Calculations on PdNiSi [P4/nmm, tetragonal] with r2SCAN+rVV10 yield a mean atomic volume of 12.5 Å³ per atom. With HSE06+D3, we obtain for HP1-silicon disulfide a calculated band gap of 4.32 eV. Calculations on LaMgBi2 [I4/mmm, tetragonal] with PBEsol+SOC (remark: doubtful) yield a mean density of states in a window of roughly ±0.2 eV centred on E_F of 0.572 states/eV per atom. Calculations on cubic boron phosphide with GLLB-SC yield a hole eff. mass (directional harmonic avg.) of 0.282 mₑ. With LDA, we obtain for Sr4CoAg3 [R-3m, rhombohedral] (remark: not the ground state) a formation enthalpy of 0.08 eV per atom. With HSE06, we obtain for FeNi4 [I4/m, tetragonal] a mean density of states in a window of roughly ±0.2 eV centred on E_F of 0.327 states/eV per atom, a spin polarization P close to the Fermi level of -40.49 % and a highest spin moment of any atom of 3.402 μ_B. Calculations on Mn2CSb [P6_3/mmc, hexagonal] with r²SCAN yield a mean atomic volume of 13.7 Å³ per atom. With SevenNet-0 (machine-learned potential), we obtain for Pd3GeSe5 [R3, rhombohedral] an incompressibility of 77 GPa. Calculations on TiAl2 [Cmcm] with PBEsol+DMFT yield a maximum dynamically screened moment of a d shell in the paramagnetic state of 0.227 μ_B, a max. instantaneous d moment of 1.666 μ_B and a quasiparticle mass enhancement of 1.174. Calculations on InGa4Al2N7 [R3m, rhombohedral] with PBEsol yield a hole eff. mass (directional harmonic avg.) of 0.666 mₑ. With r²SCAN, we obtain for CaCu4As2 [R-3m, rhombohedral] a mean atomic volume of 15.9 Å³ per atom. Calculations on La3AsS3 [P2_1/m, monoclinic] (-1.6% uniaxial strain along [001]) with MACE-MPA-0+D3(BJ) (machine-learned potential) yield a strain energy of 1.580 meV per atom and a stress along the uniaxial loading direction (positive for tension) of -1.097 GPa. Calculations on Cr3Co7 [C2/m, monoclinic] (on the lattice of Cr3Ir7) with HSE06 yield a magnetic moment of 2.50 μB/atom. With LAK, we obtain for NaScTe2 [R-3m, rhombohedral] a median optical transition energy of 4.040 eV. With HSE06, we obtain for WNi7 [Fm-3m, cubic] (+1.6% uniaxial strain along [111]) a calculated band gap of 0.00 eV. With r²SCAN, we obtain for Ti5SnSi2 [I4/mcm, tetragonal] a mean density of states in a window of roughly ±0.4 eV centred on E_F of 1.100 states/eV per atom. Calculations on SrHfGe2O6 [F-43m, cubic] with HSE06+BSE yield a 589 nm refractive index with excitonic contributions included of 2.499. With PBEsol, we obtain for CoNiV2As4 [P-3m1, trigonal] a mean density of states in a window of roughly ±0.2 eV centred on E_F of 0.608 states/eV per atom. With PBEsol, we obtain for MgSn3N4 [I4/mmm, tetragonal] a mean atomic volume of 12.7 Å³ per atom. Calculations on NbW2MoS8 [Pmm2] (+2.4% shear strain between [001] and [100]) with r2SCAN+D3(BJ) yield a calculated band gap of 0.00 eV. Calculations on BaSrZr2O6 [Imm2] (+1% uniaxial strain along [100]) with AM05 yield a conduction-band effective mass of 0.66 mₑ. With PBEsol, we obtain for Ag2Al2S3Te [C2, monoclinic] (-0.8% uniaxial strain along [001]) a conduction-band effective mass of 0.19 mₑ. With r²SCAN, we obtain for A15 Mo3Al [Pm-3n, cubic] (+1.5% biaxial strain in the (111) plane) a calculated band gap of 0.00 eV. Experiment gives unstrained Mo3Al (A15, Pm-3n) a band gap of 0 eV (a metal, no gap). Calculations on Ag7Ge [Fm-3m, cubic] with PBEsol yield a mean atomic volume of 16.7 Å³ per atom. With r²SCAN, we obtain for VCo4Ga3 [Cmcm, orthorhombic] a theoretical density of 8.825 g/cm³, an average nearest-neighbor distance ⟨d_NN⟩ of 2.457 Å, a unit-cell edge length a of 5.690 Å, a b of 11.48 Å and a c of 5.712 Å. Calculations on YbFe2Ge2 [I4/mmm, tetragonal] (spins ferromagnetic) with LDA yield a mean density of states in a window of roughly ±0.4 eV centred on E_F of 2.487 states/eV per atom, a spin polarization P close to the Fermi level of -17.34 % and a highest spin moment of any atom of 1.564 μ_B. With r2SCAN+SOC, we obtain for tantalum monosulfide (TaS) [P6_3/mmc, hexagonal] a calculated band gap of 0.00 eV. Calculations on sodium hexafluoroiridate(IV) (Na2IrF6) [P-31m, trigonal] (+0.5% biaxial strain in the (0001) plane) with PBEsol yield a mean density of states in a window of roughly ±0.2 eV centred on E_F of 0.839 states/eV per atom, a spin polarization P close to the Fermi level of -98.06 %, a highest spin moment of any atom of 0.553 μ_B, a strain energy of 0.128 meV per atom and an average in-plane stress (σ_xx + σ_yy)/2 (tensile > 0) of 0.277 GPa. Calculations on LiRhNiGa [F-43m, cubic] with PBEsol (remark: without LO-TO splitting) yield a top zone-centre optical mode of 471 cm^-1. Calculations on W8Co [I4/mmm] with PET-OMat-S (machine-learned potential) yield a min. optical phonon freq. at Γ (imag. as negative) of 92.25 cm^-1. Calculations on TaW7 [P4/mmm, tetragonal] (-1% biaxial strain in the (100) plane) with r²SCAN yield a c of 6.310 Å, a theoretical density of 19.06 g/cm³, an average nearest-neighbor distance ⟨d_NN⟩ of 2.728 Å, a shortest Ta–neighbor distance in the first coordination shell of 2.740 Å, a maximum first-shell Ta–neighbour separation r_max of 2.773 Å and an ε_zz (z normal to the (100) plane) of 0.849 %. Calculations on C4H12F4O2S2Ge2 [P-1, triclinic] (at 4.5 GPa) with r2SCAN+rVV10 yield a conduction-band effective mass of 0.98 mₑ.